DFT results

## Pb2In4AuAg2 (I4/mmm)
r2SCAN results
B0: 57 GPa

## Al2SnSiSe6 (P1)
r2SCAN+rVV10 results
ΔHf: -0.73 eV per atom

## WHfN2 (P63/mmc)
r2SCAN results
calculated energy band gap: 0.00 eV

## Ba2MnO2(CO3) (Pc)
r2SCAN results
average volume per atom: 14.8 Å³ per atom

## NiCaO2 (R-3m)
r2SCAN+U results
ΔHf: -2.21 eV per atom

## FeTeI7 (R3m)
PBE results
magnetic moment: 0.00 μB/atom

## CuLaS2 (P21/c), gap: HSE06, wavelength: 589, thickness: 500
r2SCAN with independent particles and HSE06's gap, where absorption reaches 1 per μm results
E(α = 1 μm⁻¹): 2.28 eV

## Mg2SiSe4 (Pnma)
r2SCANh results
calculated energy band gap: 3.20 eV